Computed values

Ba5YSe6 (space group C2/m) / r2SCAN+rVV10 / g(EF) 0.23 per eV per atom
LaPtCuGa5 (space group Imm2) / r2SCAN / g(EF) 0.36 per eV per atom
Dy7Ir2Te2 (space group Imm2) / r2SCAN / g(EF) 0.59 per eV per atom
Sc2PdSi3 (space group Fmmm) / r2SCAN / g(EF) 0.45 per eV per atom
Sc6Fe2Sn (space group Immm) / r2SCAN / g(EF) 0.73 per eV per atom
RhPtZnGa (space group Pmmm) / r2SCAN / g(EF) 0.21 per eV per atom
Ta3Mn8Zn (space group P3m1) / r2SCAN / g(EF) 0.67 per eV per atom
NpSi (space group Cmcm) / r2SCAN / g(EF) 0.70 per eV per atom